Computed values

Experiment gives PdIn (B2, Pm-3m) a band gap of 0 eV (a metal, no gap).
Task: estimate the hybrid DFT (HSE06) result for PdIn in P6/mmm.
Answer: calculated energy gap 0.00 eV